Within PBEsol, ordered Ga₀.₅Al₀.₅As (space group P3m1) (P3m1 configuration, 17% heteroatomic pairs) is found to have a ΔHf of -0.36 eV per atom. In₂Ru₃Mn₃C₂ (space group P4mm) was studied in MACE-MPA-0 (machine-learned potential), where its ΔHf equals 0.02 eV per atom. Within PBEsol, Fe₃Mn₃O₈ (space group R3̄m) (remark: not the ground state; doubtful: it includes the strain energy of another functional's geometry) is found to have a ΔHf of -1.48 eV per atom. VTaO₅ (space group I4mm) was studied in r2SCAN, where its ΔHf equals -2.60 eV per atom. tetragonal Nb₄N₃ was studied in PBEsol, where its ΔHf equals -1.21 eV per atom. Within LDA, Ga2TeSe (space group P-6m2) (P-6m2 order with 5% unlike pairs) (remark: doubtful: it includes the strain energy of another functional's geometry) is found to have a ΔHf of -0.41 eV per atom. MnZrSi₂ (space group Pmn2₁) was studied in LDA (remark: doubtful: it includes the strain energy of another functional's geometry), where its ΔHf equals -0.62 eV per atom. Within PET-OMat-S+D3(BJ) (machine-learned potential), InSc₂N₃ (space group Immm) is found to have a ΔHf of -1.35 eV per atom. In₂ScYN₄ (space group P1) was studied in SevenNet-l3i5 (machine-learned potential), where its ΔHf equals -0.77 eV per atom. A 2D slab of ordered GeSe₀.₅S₀.₅ was studied in r2SCAN (remark: doubtful: it includes the strain energy of another functional's geometry), where its ΔHf equals -0.12 eV per atom. Within PBEsol, ordered Ba₀.₅Sr₀.₅TiO₃ (space group P4mm) is found to have a ΔHf of -3.25 eV per atom. Within PBE, Cd₆PbS₇ (space group R3m) is found to have a ΔHf of -0.58 eV per atom.